Computed values

HISS predicts that a Lu dopant on a W site in D019 WIr3 (site fraction 1/6) has a density of states N(E) averaged over approximately EF ± 0.4 eV of 0.323 states/eV per atom.

LDA predicts that a (001)-oriented surface of monoclinic Ag4ZnIn2 (C2/m, No. 12) (14.6 Å thin film) has a work function of 4.30 eV.

HLE17 gives the (010) surface of ZnGaNO (Pmc21) (11.2 Å film) an ionization potential (IP) of 6.66 eV.

GAM predicts that the (100) surface of Ca2CuF8 (C2/m) (4.4 Å film) has a maximum local spin moment of 0.467 μ_B.